Calculated properties

Task: estimate the r²SCAN with HSE06 band edges result for the GaSb(110)–Sb interface (remark: this method failed a lab check: a barrier's change between two contacts on one III–V crystal; this method failed a lab check: a barrier's change between two nitrides or other such compounds on Si or Ge).
Answer: n-type Schottky barrier 0.165 eV and p-type Schottky barrier 0.372 eV
When Sb on GaSb is measured, the Schottky barrier for electrons is 0.42 eV (300 K, n-type, highest reported value).

Task: estimate the r²SCAN+rVV10 result for Ge2As2Te5(0001) covered by YGa2(0001), lattice match 2.
Answer: minimum interfacial distance 3.09 Å and interfacial dipole energy -0.335 eV

Q: What does r²SCAN+rVV10 give for KMgF3(100) covered by BaMoO3(100), lattice match 2?
A: The minimum interfacial distance is 2.28 Å and the interfacial dipole energy is 0.256 eV.

Q: What does r²SCAN+rVV10 give for Bi2O3(010) covered by Pt(111)?
A: The minimum interfacial distance is 2.04 Å and the interfacial dipole energy is 1.83 eV.

Q: What does HSE06 + spin-orbit coupling give for Si0.96875Sn0.03125/Si0.03125Ge0.96875 on Si0.5Ge0.5(001)?
A: The conduction-band edge of Si0.03125Ge0.96875 above that of Si0.96875Sn0.03125 is 0.612 eV, the valence-band edge of Si0.96875Sn0.03125 above that of Si0.03125Ge0.96875 is -0.717 eV, the calculated Eg(Si0.96875Sn0.03125) is 0.824 eV and the calculated Eg(Si0.03125Ge0.96875) is 0.719 eV.

Q: What does r²SCAN+rVV10 give for PbSe(100) covered by RuSe2(100)?
A: The W_sep is 1.00 J/m², the minimum interfacial distance is 2.59 Å and the interfacial dipole energy is 0.984 eV.

Task: estimate the HSE06 + spin-orbit coupling result for In0.125Al0.625Ga0.25As0.625Sb0.375/In0.125Ga0.875As0.625Sb0.375 on InP(001).
Answer: conduction-band edge of In0.125Ga0.875As0.625Sb0.375 above that of In0.125Al0.625Ga0.25As0.625Sb0.375 -0.603 eV, valence-band edge of In0.125Al0.625Ga0.25As0.625Sb0.375 above that of In0.125Ga0.875As0.625Sb0.375 -0.281 eV, calculated Eg(In0.125Al0.625Ga0.25As0.625Sb0.375) 1.48 eV and calculated Eg(In0.125Ga0.875As0.625Sb0.375) 0.596 eV

Task: estimate the r²SCAN+rVV10 with HSE06 band edges result for the CuAl2(110)/In4Se3(010) interface (remark: this method failed a lab check: a barrier's change between two metals on one substrate).
Answer: n-type Schottky barrier 0.326 eV and p-type Schottky barrier 0.298 eV